Simulation summary

According to HSE06, Mo at a substitutional site (MoC) in carbon [Fd-3m, No. 227] (N↑ − N↓ equivalent to 2 μB at q = 0 and 1 μB at q = -1) (remark: such values missed their lab check) has a full width at half maximum of the emission band at 0 K for electron capture at charge 0 of 0.11 eV and an emission bandwidth at 0 K for hole capture by a center of charge -1 of 0.11 eV.

According to rev-vdW-DF2, Ru(C2H5)Cp(CO)2 adsorbed on Ru(0001) precovered with 10.1 O per nm² (supercell area of 1.59 nm²) has a Bader net charge Q_ads of 0.10 e, an adsorption-induced work function shift Δφ of -1.20 eV and a highest harmonic vibrational frequency of the adsorbate of 3172 cm-1.